Within PBEsol, Ta3Au2 in I4/mmm is found to have a volume of 17.2 Å³ per atom.
Within r2SCAN, Cd3Hg4S3Se4 in R3m is found to have a volume of 22.4 Å³ per atom.